Compound, Symmetry, Functional, Result
Cu4CdZnSn2S8, P-42m, r²SCAN+rVV10, mean atomic volume 20 Å³ per atom
MnCoGe, P6_3mc, DFT (r2SCAN), K_0 132 GPa